Computed values

compound  symmetry  system  method  magnetic moment of Mg in the lowest-energy state [μB]  relaxation volume in the lowest-energy state [Å3]  nearest magnesium-aluminum separation in the lowest-energy state [angstrom]  nearest magnesium-titanium separation in the lowest-energy state [angstrom]
Ti2AlC  P63/mmc  Mg migration by the interstitial mechanism  r2SCAN  0  17.1  2.86  2.91